First-principles data

SrCu2Te2 (strontium copper telluride) (I4/mmm, No. 139), +1.2% [100] uniaxial strain
functional: BLYP
strain energy Es: 0.867 meV atom⁻¹
uniaxial tensile stress (negative in compression): 0.858 GPa

Zn2Hg2SeTe3 (P3m1), -1.6% biaxial strain in the (10-10) plane
functional: DFT (r2SCAN)
strain energy Es: 3.634 meV atom⁻¹
⟨σ∥⟩ (tension positive): -1.231 GPa

Sr2AlNbO6 (strontium aluminum niobium oxide) (Fm-3m, No. 225), (001) plane strained biaxially by -1%
functional: DFT (PBEsol)
strain energy Es: 2.842 meV atom⁻¹
⟨σ∥⟩ (tension positive): -3.707 GPa

B3P2Sb (P3m1, No. 156), (0001) plane strained biaxially by +1.5%
functional: DFT (PBEsol)
strain energy Es: 6.531 meV atom⁻¹
⟨σ∥⟩ (tension positive): 5.031 GPa

beta-PbO2 (P4_2/mnm, No. 136), +2.4% biaxial strain parallel to (100), zero out-of-plane strain
functional: vdW-DF3-opt1
strain energy Es: 14.44 meV atom⁻¹
⟨σ∥⟩ (tension positive): 6.554 GPa

rhombohedral WS2, -0.5% [11-20] uniaxial strain
functional: r2SCAN+D3(BJ)
strain energy Es: 0.361 meV atom⁻¹
uniaxial tensile stress (negative in compression): -1.227 GPa

RbCaH2F (P4/mmm, No. 123), +1.6% [100] uniaxial strain
functional: N12
strain energy Es: 0.449 meV atom⁻¹
uniaxial tensile stress (negative in compression): 0.773 GPa

HgZn3S3Te (R3m, No. 160), +0.8% [1-100] uniaxial strain
functional: r2SCANh+SOC
strain energy Es: 0.249 meV atom⁻¹
uniaxial tensile stress (negative in compression): 0.546 GPa

kesterite-type Cu2ZnSnS4, (001) plane strained biaxially by +2.4%
functional: BEEF-vdW
strain energy Es: 5.307 meV atom⁻¹
⟨σ∥⟩ (tension positive): 1.688 GPa

InAl6N7 (indium aluminum nitride) (R3m, No. 160), +0.5% [0001] uniaxial strain
functional: DFT (PBEsol)
strain energy Es: 0.334 meV atom⁻¹
uniaxial tensile stress (negative in compression): 1.920 GPa

AlBAs2 (P-4m2, No. 115), +1.5% biaxial strain parallel to (001), zero out-of-plane strain
functional: PET-MAD-S 1.6 (machine-learned potential)
strain energy Es: 5.218 meV atom⁻¹
⟨σ∥⟩ (tension positive): 2.985 GPa

ilmenite ZnSnO3, (0001) plane strained biaxially by -3%
functional: SevenNet-l3i5 (machine-learned potential)
strain energy Es: 22.34 meV atom⁻¹
⟨σ∥⟩ (tension positive): -10.24 GPa